DFT results

Within r²SCAN-D4//ωB97X-D3(BJ), gaseous AuMe3(PMe3) (name: trimethyl(trimethylphosphine)gold) (remark: not checked against measurements; the ion is at best metastable) is found to have an anion vertical detachment energy (the anion is in loosely held pieces) of 1.81 eV.